{"formula": "amorphous Ta2O5 with 4.7 OH per nm²", "case": "O atom (bonded to H and C, and to Ta of the surface) of intact adsorbed EtOH, coverage 0.79 per nm²", "xc": "HSE06 ΔSCF on r²SCAN+rVV10 geometries", "remark": "its lab check passed, but had no case like this; one small patch, and a learned potential made the glass; the surface is metastable, as it has a lower form", "BE(O 1s) relative to E_vac of the surface prior to adsorption (single-line experimental calibration) [eV]": 538.48, "ΔEB(O 1s) relative to the substrate line [eV]": 3.16}
{"formula": "HfO2 (amorphous) contacted on both sides by Ti3AlC(001)", "case": "O atom (bonded to 2 Hf at 1.91 to 1.99 Å with an angle of 122°; 2.2 Å from the defect's centre; 2.3 Å into the amorphous HfO2 from the electrode's outer plane) at a Ti vacancy (in the electrode's outer plane) in a stack", "xc": "LAK ΔSCF on r²SCAN geometries", "remark": "atoms' shifts narrowly missed their lab check; one small model of the interface; the stack's own moments are left out; the oxide's binding energies are probably too high", "O 1s BE (vs. EF, calibrated to one measured line) [eV]": 530.86}